Simulation summary

- BiSb$_{3}$O$_{2}$S$_{4}$, sheet: GGA-PBEsol (remark: doubtful) E$_{vac}$ − E$_{CBM}$ 3.67 eV
- In$_{4}$AlP$_{3}$Sb$_{2}$(010) surface [R3m], 8.6-Å-thick slab: r²SCAN+D4 E$_{vac}$ − E$_{CBM}$ 3.89 eV
- 4H-carborundum(10-10) surface, hydrogen-terminated film, 10.7 Å thick: PBE+D3 E$_{vac}$ − E$_{CBM}$ 2.45 eV
- hafnium(IV) telluride (HfTe$_{2}$) [Fd-3m], (001) surface, 5.6-Å-thick slab: r²SCAN E$_{vac}$ − E$_{CBM}$ 4.50 eV
- Hf$_{2}$ZrS$_{4}$Te$_{2}$, neutral hafnium vacancy in a sheet, periodic cell with 36 atoms: GGA-PBEsol E$_{vac}$ − E$_{CBM}$ 5.56 eV
- ordered WS$_{1.5}$Se$_{0.5}$ [Pm], sheet, 2 layers thick: vdW-DF-C09 (remark: doubtful) E$_{vac}$ − E$_{CBM}$ 3.80 eV
- SnZnS$_{2}$, indium-for-tin substitution in a sheet, x_In = 11.1%: PBE+D3(BJ) (remark: doubtful) E$_{vac}$ − E$_{CBM}$ 5.26 eV
- WSeTe [P-3m1], sheet, 3 layers thick: LDA (remark: doubtful) E$_{vac}$ − E$_{CBM}$ 3.70 eV